Within a search for hops corrected in HSE06 (with a learned potential, which alone relaxed some or all structures), lithium iron oxide (Li2FeO2) (Immm) (ion: Li, by: vacancy, directions: 1) is found to have an Em(V_Li) along the lowest-barrier path (HSE06) of 0.34 eV.